Computed values

amorphous InGaZnO4 (cooled at 3 K/ps), Zn atom (bonded to 4 O; 2.67 Å from the defect) at interstitial H (charge +1; as a hydroxyl; nearest metals Zn at 2.4 Å, Zn at 2.4 Å, In at 2.6 Å, Zn at 2.7 Å and In at 2.9 Å) by LAK on r2SCAN geometries (remark: such values missed their lab check; a learned potential made the glass) -> ⁶⁷Zn quadrupole coupling constant (C_Q) 20.4 MHz